DFT results

1. EuB2O3F2 (Pnc2): r²SCAN+rVV10 calculated smallest direct band-gap energy Eg,dir 2.69 eV
2. MgAlSiN₃ (Cc): HSE calculated smallest direct band-gap energy Eg,dir 5.83 eV, theoretical density 3.20 g/cc, energy above the lowest-energy combination of other phases 1 meV per atom